{"formula": "hydrogen transfer from adsorbed SiHCl to the Si-terminated TiSi(210) surface (b < c < a setting) to form adsorbed SiCl", "xc": "RPBE//rev-vdW-DF2", "remark": "not checked against measurements", "ΔE_rxn (species adsorbed separately) [eV]": 0.29}
{"formula": "amorphous HfO2 with 6.7 OH per nm²", "case": "reaction O-H* + HfCp2Cl2 → O-Hf(C5H5)2Cl* + HCl (HfCp2Cl2 = dichlorobis(cyclopentadienyl)hafnium) at a full inhibitor layer of bis(dimethylamino)dimethylsilane (bound by SiMe2(NMe2)2 + H* → SiC4H12N* + C2H7N; 1.7 per nm²), 1.19 nm² cell", "xc": "ωB97M-V//r2SCAN+rVV10", "remark": "not checked against measurements; one patch of a glass that a learned potential made", "E(separated products) − E(separated reactants) [eV]": 0.85}